We ran DFT-PBEsol on a neutral nitrogen vacancy defect (VN) in Sr2PtNSb (P4/mmm) (relative to the pure elements, supercell of 30 atoms) and found that its defect formation enthalpy ΔHf is 2.27 eV.

We ran N12 on a neutral antimony vacancy defect (VSb) (site 2 of 6) in In5AlSb6 (P3m1) (relative to the pure elements, supercell of 36 atoms) (remark: doubtful: it includes the strain energy of another functional's geometry) and found that its defect formation enthalpy ΔHf is 2.30 eV.

We ran DFT (LDA) on a neutral K vacancy in KLiZnTe2 (I-4m2) (25-atom cell, from the pure elements) (remark: doubtful: it includes the strain energy of another functional's geometry) and found that its defect formation enthalpy ΔHf is 3.12 eV.

We ran TPSS on a neutral yttrium vacancy defect (VY) (next to 10 Al, 2 Au, 3 Pd and 2 Y) in Y2PdAuAl4 (Amm2) (relative to the pure elements, supercell of 32 atoms) (remark: doubtful: it includes the strain energy of another functional's geometry) and found that its defect formation enthalpy ΔHf is 3.42 eV.

When a neutral N vacancy (next to 2 Hf and 4 Ti) in HfTi4C2N3 (C2/m) (30-atom cell, from the pure elements) is calculated with rev-vdW-DF2 (remark: doubtful: it includes the strain energy of another functional's geometry), the defect formation enthalpy ΔHf is 3.34 eV.

We ran DFT-PBEsol on a neutral interstitial nitrogen atom (N_i) in MoCo3Si4 (R3) (relative to the pure elements, supercell of 32 atoms) and found that its defect formation enthalpy ΔHf is 1.14 eV.

When a neutral arsenic-on-gallium antisite (AsGa) (site 1 of 4) in Ga9NAs8 (P31m) (relative to the pure elements, supercell of 36 atoms) is calculated with DFT (LDA) (remark: doubtful: it includes the strain energy of another functional's geometry), the defect formation enthalpy ΔHf is 1.51 eV.

We ran DFT-r2SCAN on the neutral lithium self-interstitial (Li_i) in Fr2LiInCl6 (Fm-3m) (relative to the pure elements, supercell of 30 atoms) and found that its defect formation enthalpy ΔHf is -0.31 eV.

We ran r2SCAN+D3(BJ) on a neutral platinum vacancy defect (VPt) (site 2 of 3) in HfPt3S3Se5 (Cm) (relative to the pure elements, supercell of 24 atoms) and found that its defect formation enthalpy ΔHf is 3.78 eV.

When a neutral hydrogen vacancy defect (VH) in K4H3F (Pm-3m) (relative to the pure elements, supercell of 32 atoms) is calculated with DFT-PBEsol, the defect formation enthalpy ΔHf is 1.12 eV.

When a neutral aluminum-on-gallium antisite (AlGa) (site 2 of 5) in ordered Ga0.875Al0.125Sb (Pmm2) (relative to the pure elements, supercell of 32 atoms) is calculated with mBEEF (remark: doubtful: it includes the strain energy of another functional's geometry), the defect formation enthalpy ΔHf is -0.17 eV.

We ran DFT-PBEsol on a neutral interstitial oxygen atom (O_i) in Ca3Mg3In8 (C2/m) (relative to the pure elements, supercell of 28 atoms) and found that its defect formation enthalpy ΔHf is -4.58 eV.

When a neutral Al vacancy in La5Ga4Al (P4/mmm) (40-atom cell, from the pure elements) is calculated with DFT-HSE06 (remark: doubtful: it includes the strain energy of another functional's geometry), the defect formation enthalpy ΔHf is 1.17 eV.

We ran DFT-PBEsol on a neutral Au vacancy in YAuBi2 (P4/mmm) (32-atom cell, from the pure elements) and found that its defect formation enthalpy ΔHf is 0.59 eV.

We ran DFT-HSE06 on a neutral antimony vacancy defect (VSb) in Ti2SbS (R3m) (relative to the pure elements, supercell of 52 atoms) (remark: doubtful: it includes the strain energy of another functional's geometry) and found that its defect formation enthalpy ΔHf is 2.16 eV.

When a neutral nitrogen vacancy defect (VN) in Sr3ZnN (Pm-3m) (relative to the pure elements, supercell of 35 atoms) is calculated with DFT-PBEsol, the defect formation enthalpy ΔHf is 1.21 eV.

When a neutral aluminum-on-manganese antisite (AlMn) (next to 6 Mn) in Hf3Mn8Al (P3m1) (relative to the pure elements, supercell of 36 atoms) is calculated with SevenNet-0 (machine-learned potential), the defect formation enthalpy ΔHf is -0.29 eV.

We ran DFT-r2SCAN on a neutral B interstitial in Ca3Pd2 (R-3) (30-atom cell, Pd-rich) and found that its defect formation enthalpy ΔHf is 1.24 eV.

When a neutral In-on-V antisite in VNi5In (P4/mmm) (28-atom cell, from the pure elements) is calculated with PET-OMat-S (machine-learned potential), the defect formation enthalpy ΔHf is 1.38 eV.

We ran DFT (LDA) on a neutral Ni vacancy in YbNi4P2 (P42/mnm) (28-atom cell, from the pure elements) (remark: doubtful: it includes the strain energy of another functional's geometry) and found that its defect formation enthalpy ΔHf is 1.86 eV.

When a neutral gold vacancy defect (VAu) (6-fold site) in SrAu3Sn3 (Pmmn) (relative to the pure elements, supercell of 28 atoms) is calculated with TM (remark: doubtful: it includes the strain energy of another functional's geometry), the defect formation enthalpy ΔHf is 0.84 eV.

When a neutral interstitial oxygen atom (O_i) in YInAl2N4 (I-4) (relative to the pure elements, supercell of 40 atoms) is calculated with MACE-MPA-0 (machine-learned potential), the defect formation enthalpy ΔHf is -0.27 eV.

When a neutral Ti vacancy in TiIrSi (P31m) (27-atom cell, from the pure elements) is calculated with r2SCAN+SOC (remark: doubtful: it includes the strain energy of another functional's geometry), the defect formation enthalpy ΔHf is 2.97 eV.

When a neutral aluminum vacancy defect (VAl) (site 1 of 2) in Al2TaNbO8 (Cm) (relative to the pure elements, supercell of 36 atoms) is calculated with DFT-PBEsol, the defect formation enthalpy ΔHf is 13.13 eV.